First-principles data

LiYS2 (lithium yttrium sulfide) in No. 166 by PET-MAD-S 1.6 (machine-learned potential) -> volume 20.4 Å³ per atom
VSeTe in No. 156, constrained to the MoSeTe lattice by PBE+D3(BJ) -> density of states within about 0.4 eV of the Fermi level 0.584 states/eV per atom, spin polarisation near the Fermi level -23.35 %, largest spin moment on one atom 0.870 μB